DFT results

MnPtSe4 (space group C2/m, No. 12), isolated sheet, 1 monolayer by rVV10 (remark: not the ground state) => net magnetic moment μ 0.5 Bohr magnetons per atom
Co2GaGe (space group Fm-3m, No. 225) by DFT (LDA) => net magnetic moment μ 0.3 Bohr magnetons per atom
FeIn2Se4 (101) (space group I-42m, No. 121), 5.1 Å thick film by DFT-HSE06 => net magnetic moment μ 0.6 Bohr magnetons per atom
KNaPuCl6 (space group Cm, No. 8) by PBEsol+SOC => net magnetic moment μ 0.4 Bohr magnetons per atom
TaFe (110) (space group Pm-3m, No. 221), 8.6 Å thick film by DFT-HSE06 => net magnetic moment μ 0.5 Bohr magnetons per atom
Fe2PVO7, slab model of the (010) surface, ~8 Å thick ({11-20} of the parent hexagonal lattice), outermost O replaced by S by DFT-PBEsol => net magnetic moment μ 0.7 Bohr magnetons per atom
Fe5Ni6Ga (space group C2/m, No. 12) by DFT-r2SCAN => net magnetic moment μ 1.5 Bohr magnetons per atom
CaZn3RuO6 (space group R-3c, No. 167) by DFT-r2SCAN => net magnetic moment μ 0.2 Bohr magnetons per atom
CrPS3Te (space group C2/m), sheet, 2 layers by rVV10 => net magnetic moment μ 0.5 Bohr magnetons per atom
Rb2MoWCl12 (space group R-3m) by DFT-HSE06 => net magnetic moment μ 0.1 Bohr magnetons per atom
Mn4Co3Ni (100) (space group I4/mmm, No. 139), 8.0 Å thick film by r2SCAN+rVV10 => net magnetic moment μ 2.5 Bohr magnetons per atom
CuV2O6 (space group P-1, No. 2) by DFT-r2SCAN => net magnetic moment μ 0.1 Bohr magnetons per atom
Li9MgCo2O3 (space group P-3m1, No. 164) by DFT-r2SCAN => net magnetic moment μ 0.2 Bohr magnetons per atom
SrI2-type EuI2 (001), 8.1 Å thick film by DFT-PBEsol => net magnetic moment μ 2.3 Bohr magnetons per atom
LiCrGe2O6 (space group C2/c, No. 15) by DFT-HSE06 => net magnetic moment μ 0.3 Bohr magnetons per atom
FePd3 (space group R-3m), (11-20) surface, 5.4 Å film by PBEsol+SOC => net magnetic moment μ 1.0 Bohr magnetons per atom
TaMn2Si (110) (space group Fm-3m, No. 225), 6.2 Å thick film by DFT-HSE06 => net magnetic moment μ 0.9 Bohr magnetons per atom
Co2Ru4Ge2Si (space group Amm2, No. 38) by DFT-r2SCAN => net magnetic moment μ 0.6 Bohr magnetons per atom
B1 NpTe by DFT-r2SCAN => net magnetic moment μ 2.3 Bohr magnetons per atom
MgFe2 (10-10) (space group P63/mmc, No. 194), 4.1 Å thick film by DFT-r2SCAN => net magnetic moment μ 1.8 Bohr magnetons per atom
K2NiCl4 (space group I4/mmm, No. 139) by DFT-r2SCAN => net magnetic moment μ 0.3 Bohr magnetons per atom
Fe3Al2B2 (100) (space group Cmmm, No. 65), 5.8 Å thick film by DFT-HSE06 => net magnetic moment μ 0.9 Bohr magnetons per atom
CrCoB (110) (space group Fmmm, No. 69), 5.3 Å thick film by DFT-r2SCAN (remark: doubtful) => net magnetic moment μ 0.7 Bohr magnetons per atom
CoPtCu4 (10-10) (space group P-3m1, No. 164), 4.5 Å thick film by DFT-r2SCAN => net magnetic moment μ 0.3 Bohr magnetons per atom